Calculated properties

* La<sub>2</sub>IrAu<sub>3</sub>Ge<sub>4</sub> [P4mm]: r2SCAN electrons per atom (filled shells, La 5d) 2.2, band centre from the Fermi level (filled shells, La 5d) -2.64 eV, electrons per atom (filled shells, La 4f) 0.2, band centre from the Fermi level (filled shells, La 4f) -1.91 eV, electrons per atom (filled shells, Ir 5d) 8.1, band centre from the Fermi level (filled shells, Ir 5d) -3.03 eV
* Fe2SbI8 [Cm]: r2SCAN+U+rVV10 electrons per atom (filled shells, Fe 3d) 6.2, band centre from the valence band top (filled shells, Fe 3d) -4.81 eV, electrons per atom (filled shells, Sb 5s) 2.0, band centre from the valence band top (filled shells, Sb 5s) -8.40 eV, electrons per atom (filled shells, Sb 5p) 2.4, electrons per atom (filled shells, I 5p) 5.3
* C<sub>12</sub>H<sub>11</sub>N<sub>2</sub>O<sub>8</sub>V [P2<sub>1</sub>/m]: r2SCAN+rVV10 electrons per atom (filled shells, C 2p) 2.6, band centre from the valence band top (filled shells, C 2p) -5.33 eV, electrons per atom (filled shells, O 2p) 4.7, band centre from the valence band top (filled shells, O 2p) -3.35 eV
* SrHgRe<sub>2</sub>O<sub>8</sub> [C2/m]: r2SCAN+rVV10 electrons per atom (filled shells, Hg 5d) 10, band centre from the valence band top (filled shells, Hg 5d) -3.85 eV, electrons per atom (filled shells, Re 5d) 3.8, band centre from the valence band top (filled shells, Re 5d) -5.63 eV, electrons per atom (filled shells, O 2p) 4.7, band centre from the valence band top (filled shells, O 2p) -3.47 eV
* C<sub>10</sub>H<sub>10</sub>Br<sub>2</sub>Cl<sub>6</sub>N<sub>2</sub>Sn [P2<sub>1</sub>/c]: r2SCAN+rVV10 electrons per atom (filled shells, N 2p) 3.5, band centre from the valence band top (filled shells, N 2p) -6.70 eV, electrons per atom (filled shells, H 1s) 0.6, band centre from the valence band top (filled shells, H 1s) -5.79 eV, electrons per atom (filled shells, Sn 5s) 1.1, band centre from the valence band top (filled shells, Sn 5s) -7.69 eV
* Na<sub>3</sub>Pd<sub>3</sub>IrO<sub>8</sub> [C2/m]: r2SCAN electrons per atom (filled shells, Pd 4d) 8.3, band centre from the valence band top (filled shells, Pd 4d) -2.82 eV, electrons per atom (filled shells, Ir 5d) 6.4, band centre from the valence band top (filled shells, Ir 5d) -4.33 eV, electrons per atom (filled shells, O 2p) 4.9, band centre from the valence band top (filled shells, O 2p) -4.03 eV
* Rb3CdNp2O9 [P3m1]: r2SCAN+U electrons per atom (filled shells, Np 5f) 3.5, band centre from the valence band top (filled shells, Np 5f) -1.83 eV, electrons per atom (filled shells, O 2p) 4.7, band centre from the valence band top (filled shells, O 2p) -1.99 eV
* Y<sub>2</sub>Bi<sub>2</sub>O<sub>7</sub> [P2<sub>1</sub>]: r2SCAN electrons per atom (filled shells, Y 4d) 1.1, band centre from the valence band top (filled shells, Y 4d) -2.71 eV, electrons per atom (filled shells, Bi 6s) 1.4, band centre from the valence band top (filled shells, Bi 6s) -8.62 eV, electrons per atom (filled shells, Bi 6p) 1.2, band centre from the valence band top (filled shells, Bi 6p) -3.99 eV
* MgGa<sub>3</sub>Sn [Pmmn]: r2SCAN electrons per atom (filled shells, Ga 4s) 1.3, band centre from the Fermi level (filled shells, Ga 4s) -5.90 eV, electrons per atom (filled shells, Ga 4p) 2.2, band centre from the Fermi level (filled shells, Ga 4p) -3.86 eV, electrons per atom (filled shells, Sn 5s) 1.6, band centre from the Fermi level (filled shells, Sn 5s) -6.48 eV
* Nb<sub>7</sub>Pt [R-3m]: r2SCAN electrons per atom (filled shells, Nb 4d) 4.2, band centre from the Fermi level (filled shells, Nb 4d) -1.91 eV, electrons per atom (filled shells, Pt 5d) 8.7, band centre from the Fermi level (filled shells, Pt 5d) -4.22 eV
* YCu<sub>6</sub>In<sub>6</sub> [Immm]: r2SCAN electrons per atom (filled shells, In 5p) 2.4, band centre from the Fermi level (filled shells, In 5p) -3.58 eV
* LaInGaSn [Pmmm]: r2SCAN electrons per atom (filled shells, In 5p) 1.7, band centre from the Fermi level (filled shells, In 5p) -2.89 eV, electrons per atom (filled shells, Ga 4s) 1.3, band centre from the Fermi level (filled shells, Ga 4s) -5.39 eV, electrons per atom (filled shells, Ga 4p) 1.7, band centre from the Fermi level (filled shells, Ga 4p) -2.40 eV
* Ca<sub>2</sub>Rh<sub>4</sub>GeP<sub>3</sub> [P-4m2]: r2SCAN electrons per atom (filled shells, Rh 4d) 8.4, band centre from the Fermi level (filled shells, Rh 4d) -3.32 eV, electrons per atom (filled shells, Ge 4s) 1.4, band centre from the Fermi level (filled shells, Ge 4s) -9.42 eV, electrons per atom (filled shells, Ge 4p) 2.8, band centre from the Fermi level (filled shells, Ge 4p) -3.98 eV
* Cs<sub>2</sub>FeCrS<sub>4</sub> [Fddd]: r2SCAN+rVV10 electrons per atom (filled shells, Cs 5p) 6.0, band centre from the valence band top (filled shells, Cs 5p) -8.51 eV, electrons per atom (filled shells, Fe 3d) 6.3, band centre from the valence band top (filled shells, Fe 3d) -3.36 eV, electrons per atom (filled shells, Cr 3d) 4.9, band centre from the valence band top (filled shells, Cr 3d) -2.63 eV
* Rb<sub>2</sub>CaZn<sub>3</sub>F<sub>12</sub> [R-3m]: r2SCAN electrons per atom (filled shells, Rb 4p) 6.0, band centre from the Fermi level (filled shells, Rb 4p) -7.79 eV, electrons per atom (filled shells, Zn 3d) 9.7, band centre from the Fermi level (filled shells, Zn 3d) -4.33 eV, electrons per atom (filled shells, F 2p) 5.7, band centre from the Fermi level (filled shells, F 2p) -2.26 eV
* Ba<sub>12</sub>Pt<sub>5</sub>Au [C2/m]: r2SCAN+rVV10 electrons per atom (filled shells, Ba 5p) 6.0, band centre from the Fermi level (filled shells, Ba 5p) -14.22 eV, electrons per atom (filled shells, Pt 5d) 9.5, band centre from the Fermi level (filled shells, Pt 5d) -3.03 eV, electrons per atom (filled shells, Au 5d) 9.8, band centre from the Fermi level (filled shells, Au 5d) -4.97 eV
* LaMgInBi<sub>3</sub> [P2<sub>1</sub>/m]: r2SCAN+rVV10 electrons per atom (filled shells, La 5d) 2.0, electrons per atom (filled shells, La 4f) 0.2, band centre from the Fermi level (filled shells, La 4f) -1.62 eV, electrons per atom (filled shells, In 5s) 1.2, band centre from the Fermi level (filled shells, In 5s) -5.87 eV, electrons per atom (filled shells, In 5p) 1.8
* Ho<sub>3</sub>Rh<sub>9</sub>Sn<sub>3</sub>Si<sub>2</sub> [P-62m]: r2SCAN electrons per atom (filled shells, Sn 5p) 2.6, band centre from the Fermi level (filled shells, Sn 5p) -3.89 eV, electrons per atom (filled shells, Si 3p) 2.7, band centre from the Fermi level (filled shells, Si 3p) -4.59 eV
* Rb<sub>3</sub>Sr<sub>2</sub>UO<sub>6</sub> [C2/m]: r2SCAN+U electrons per atom (filled shells, Rb 4p) 5.9, band centre from the valence band top (filled shells, Rb 4p) -11.47 eV, electrons per atom (filled shells, U 6d) 1.7, band centre from the valence band top (filled shells, U 6d) -3.44 eV, electrons per atom (filled shells, U 5f) 2.6, band centre from the valence band top (filled shells, U 5f) -1.42 eV
* LaRh<sub>2</sub>SnAs [P4/nmm]: r2SCAN electrons per atom (filled shells, Sn 5s) 1.3, band centre from the Fermi level (filled shells, Sn 5s) -7.91 eV, electrons per atom (filled shells, Sn 5p) 2.6, band centre from the Fermi level (filled shells, Sn 5p) -2.96 eV, electrons per atom (filled shells, As 4s) 1.5, band centre from the Fermi level (filled shells, As 4s) -11.74 eV
* Ac2MnSnO6 [C2/m]: r2SCAN+U electrons per atom (filled shells, Mn 3d) 5.2, band centre from the valence band top (filled shells, Mn 3d) -2.61 eV, electrons per atom (filled shells, Ac 6d) 1.1, band centre from the valence band top (filled shells, Ac 6d) -4.06 eV, electrons per atom (filled shells, Ac 5f) 0.4, band centre from the valence band top (filled shells, Ac 5f) -3.75 eV
* Rb4KH5 [Immm]: r2SCAN+rVV10 electrons per atom (filled shells, Rb 4p) 6.0, band centre from the valence band top (filled shells, Rb 4p) -10.45 eV, electrons per atom (filled shells, K 3p) 6.0, band centre from the valence band top (filled shells, K 3p) -13.19 eV, electrons per atom (filled shells, H 1s) 1.6, band centre from the valence band top (filled shells, H 1s) -0.48 eV
* Ni<sub>2</sub>ZnAl<sub>2</sub> [P4/mbm]: r2SCAN electrons per atom (filled shells, Ni 3d) 9.0, band centre from the Fermi level (filled shells, Ni 3d) -2.40 eV, electrons per atom (filled shells, Zn 3d) 10, band centre from the Fermi level (filled shells, Zn 3d) -7.81 eV, electrons per atom (filled shells, Al 3p) 2.6, band centre from the Fermi level (filled shells, Al 3p) -4.35 eV
* Ag<sub>2</sub>(BF<sub>4</sub>)F<sub>2</sub> [Pmc2<sub>1</sub>]: r2SCAN electrons per atom (filled shells, Ag 4d) 9.6, band centre from the Fermi level (filled shells, Ag 4d) -2.04 eV, electrons per atom (filled shells, B 2p) 0.8, band centre from the Fermi level (filled shells, B 2p) -7.12 eV, electrons per atom (filled shells, F 2p) 5.6, band centre from the Fermi level (filled shells, F 2p) -4.65 eV
* NaTl2AgSe2 [Ibam]: r2SCAN+rVV10 electrons per atom (filled shells, Tl 6s) 1.9, band centre from the valence band top (filled shells, Tl 6s) -4.88 eV, electrons per atom (filled shells, Tl 6p) 1.1, electrons per atom (filled shells, Ag 4d) 9.8, band centre from the valence band top (filled shells, Ag 4d) -3.64 eV, electrons per atom (filled shells, Se 4p) 4.8
* Ti<sub>4</sub>C<sub>2</sub>SbSe [P-6m2]: r2SCAN electrons per atom (filled shells, Sb 5p) 3.5, band centre from the Fermi level (filled shells, Sb 5p) -3.89 eV, electrons per atom (filled shells, Se 4p) 4.6, band centre from the Fermi level (filled shells, Se 4p) -4.72 eV
* BaSn<sub>2</sub>Bi [Cm]: r2SCAN+rVV10 electrons per atom (filled shells, Ba 5p) 6.0, band centre from the Fermi level (filled shells, Ba 5p) -13.88 eV, electrons per atom (filled shells, Sn 5s) 1.7, band centre from the Fermi level (filled shells, Sn 5s) -6.83 eV, electrons per atom (filled shells, Sn 5p) 2.7, band centre from the Fermi level (filled shells, Sn 5p) -2.59 eV
* YCu<sub>2</sub>Ga<sub>3</sub> [C2/m]: r2SCAN electrons per atom (filled shells, Y 4d) 2.1, band centre from the Fermi level (filled shells, Y 4d) -2.42 eV, electrons per atom (filled shells, Cu 3d) 9.7, band centre from the Fermi level (filled shells, Cu 3d) -3.62 eV, electrons per atom (filled shells, Ga 4s) 1.1, band centre from the Fermi level (filled shells, Ga 4s) -6.88 eV
* Cs<sub>2</sub>S<sub>2</sub>O<sub>7</sub> [C2/c]: r2SCAN electrons per atom (filled shells, Cs 5p) 6.0, band centre from the valence band top (filled shells, Cs 5p) -5.54 eV, electrons per atom (filled shells, S 3p) 1.3, band centre from the valence band top (filled shells, S 3p) -6.00 eV, electrons per atom (filled shells, O 2p) 4.9, band centre from the valence band top (filled shells, O 2p) -2.61 eV
* LaHfO<sub>2</sub>N [I2<sub>1</sub>2<sub>1</sub>2<sub>1</sub>]: r2SCAN electrons per atom (filled shells, La 5d) 1.2, band centre from the valence band top (filled shells, La 5d) -2.92 eV, electrons per atom (filled shells, La 4f) 0.2, band centre from the valence band top (filled shells, La 4f) -1.90 eV, electrons per atom (filled shells, Hf 5d) 1.8, band centre from the valence band top (filled shells, Hf 5d) -3.30 eV
* Sr<sub>2</sub>NiAuP<sub>2</sub> [P-6m2]: r2SCAN electrons per atom (filled shells, Ni 3d) 9.0, band centre from the Fermi level (filled shells, Ni 3d) -1.21 eV, electrons per atom (filled shells, Au 5d) 9.6, band centre from the Fermi level (filled shells, Au 5d) -5.45 eV, electrons per atom (filled shells, P 3p) 4.4, band centre from the Fermi level (filled shells, P 3p) -2.99 eV
* La<sub>3</sub>YMg [C2/m]: r2SCAN electrons per atom (filled shells, La 5d) 2.5, band centre from the Fermi level (filled shells, La 5d) -0.96 eV, electrons per atom (filled shells, La 4f) 0.1, band centre from the Fermi level (filled shells, La 4f) -0.62 eV, electrons per atom (filled shells, Y 4d) 2.0, band centre from the Fermi level (filled shells, Y 4d) -0.90 eV